Simulation summary

Within r2SCAN, an In atom (bonded to 6 O; 3.67 Å from the defect) at an O vacancy (charge 0; the missing O was bonded to 1 In, 1 Ga and 2 Zn; nearest metals In at 1.7 Å, Zn at 1.9 Å, Zn at 2.1 Å, Ga at 2.6 Å and In at 3.3 Å) in non-crystalline InGaZnO₄ (remark: such values missed their lab check, which had only other elements; a learned potential made the glass) is found to have a C_Q (e²qQ/h) of ¹¹⁵In of 211 MHz and an asymmetry parameter η of the electric field gradient tensor of 0.51.